{"formula": "BaTi4(PO4)6", "sg": "R-3", "xc": "r2SCAN", "static dielectric constant": 15.1}
{"formula": "M-yttrium orthoniobate", "xc": "HSE06", "electronic permittivity": 4.19, "refractive index": 2.05, "birefringence": 0.100, "reflectance below the gap": 0.118, "electronic polarisability [Å³ per formula unit]": 9.09}
{"formula": "Ta2Pt3S8", "sg": "Pbam", "case": "holes", "xc": "r2SCAN + SOC", "remark": "The undoped crystal's own electrons and holes change the coefficient by 10 μV/K or more up to 10¹⁸ per cm³ at 600 K and up to 10¹⁹ at 900 K, and the second set's often at heavier doping and lower temperature too. Those values, of which some even have their sign reversed, hang on the gap, and on giving electrons and holes the same relaxation time. r2SCAN usually makes a gap too narrow. HSE06 gives these bands a gap of 1.15 eV", "highest power factor over relaxation time (300 K) [×10¹⁰ W/(m K² s)]": 5.0, "highest power factor over relaxation time (600 K) [×10¹⁰ W/(m K² s)]": 9.7, "highest power factor over relaxation time (900 K) [×10¹⁰ W/(m K² s)]": 15}
{"formula": "rock-salt calcia", "case": "free carriers (electrons)", "xc": "r2SCAN + SOC", "Seebeck coefficient at 900 K (doping 1e+18 per cm³) [μV/K]": -674, "Seebeck coefficient at 900 K (doping 1e+19 per cm³) [μV/K]": -476, "Seebeck coefficient at 900 K (doping 1e+20 per cm³) [μV/K]": -281, "Seebeck coefficient at 900 K (doping 1e+21 per cm³) [μV/K]": -111}